Computed values

tetragonal tin(II) oxide, isolated sheet, 3 layers | PBE+D3(BJ) | nearest-neighbor distance averaged over all atoms: 2.247 Å | thickness excluding van der Waals radii: 11.91 Å | mean layer spacing: 4.783 Å
(110)-oriented zincblende iron mononitride surface, 22.1 Å film | GGA-PBEsol (remark: doubtful) | nearest-neighbor distance averaged over all atoms: 1.790 Å | distance between the top and bottom atomic planes of the slab: 20.79 Å | shortest interatomic contact: 1.725 Å
(001)-oriented C54 titanium digermanide surface, 4.4 Å film | GGA-PBEsol | nearest-neighbor distance averaged over all atoms: 2.582 Å | distance between the top and bottom atomic planes of the slab: 2.360 Å | shortest interatomic contact: 2.580 Å
(112̄0)-oriented TaSiC₂ surface in P3m1, 6.4 Å film | GGA-PBE | nearest-neighbor distance averaged over all atoms: 1.897 Å | distance between the top and bottom atomic planes of the slab: 4.961 Å | shortest interatomic contact: 1.806 Å
(112̄0)-oriented ZrNbC₂ surface in R3̄m, 6.4 Å film | r²SCAN | nearest-neighbor distance averaged over all atoms: 2.109 Å | distance between the top and bottom atomic planes of the slab: 4.762 Å | shortest interatomic contact: 2.044 Å
Fe2RuPb in Fm-3m, (110) surface, 4.3 Å film | GGA-PBEsol | nearest-neighbor distance averaged over all atoms: 2.528 Å | distance between the top and bottom atomic planes of the slab: 3.385 Å | shortest interatomic contact: 2.411 Å
WMoO6 in Amm2, sheet, 2 layers | rev-vdW-DF2 | nearest-neighbor distance averaged over all atoms: 1.811 Å | thickness excluding van der Waals radii: 13.64 Å | mean layer spacing: 7.260 Å
(100)-oriented NbNiAl₂ surface in I4̄m2, 7.5 Å film | GGA-PBEsol | nearest-neighbor distance averaged over all atoms: 2.509 Å | distance between the top and bottom atomic planes of the slab: 6.085 Å | shortest interatomic contact: 2.415 Å
(100)-oriented YTiGe surface in P4/nmm, 8.0 Å film | GGA-PBEsol | nearest-neighbor distance averaged over all atoms: 2.729 Å | distance between the top and bottom atomic planes of the slab: 6.035 Å | shortest interatomic contact: 2.616 Å
CdS (cadmium monosulfide) in P6₃/mmc, (112̄0)-oriented surface, 3.8 Å film | GGA-PBE | nearest-neighbor distance averaged over all atoms: 2.644 Å | distance between the top and bottom atomic planes of the slab: 2.478 Å | shortest interatomic contact: 2.644 Å
(001)-oriented KNaTe surface in Pnma, 4.7 Å film | GGA-PBE | nearest-neighbor distance averaged over all atoms: 3.141 Å | distance between the top and bottom atomic planes of the slab: 3.374 Å | shortest interatomic contact: 3.026 Å
(010)-oriented PtNi₂Al₃ surface in Cmmm, 18.5 Å film | GGA-PBEsol | nearest-neighbor distance averaged over all atoms: 2.497 Å | distance between the top and bottom atomic planes of the slab: 16.77 Å | shortest interatomic contact: 2.425 Å
(110)-oriented Fe₄CoPt₅ surface in P4/mmm, 3.8 Å film | GGA-PBEsol | nearest-neighbor distance averaged over all atoms: 2.531 Å | distance between the top and bottom atomic planes of the slab: 1.882 Å | shortest interatomic contact: 2.331 Å
(001)-oriented CrB-type nickel monoboride surface, 4.5 Å film | GGA-PBEsol | nearest-neighbor distance averaged over all atoms: 1.923 Å | distance between the top and bottom atomic planes of the slab: 2.876 Å | shortest interatomic contact: 1.794 Å
(001)-oriented InSn₂ surface in P2₁, 9.0 Å film | GGA-PBE | nearest-neighbor distance averaged over all atoms: 2.974 Å | distance between the top and bottom atomic planes of the slab: 7.651 Å | shortest interatomic contact: 2.950 Å
GaAlN2 in P4/mmm, (110) surface, 14.5 Å film | GGA-PBEsol | nearest-neighbor distance averaged over all atoms: 2.054 Å | distance between the top and bottom atomic planes of the slab: 12.58 Å | shortest interatomic contact: 1.991 Å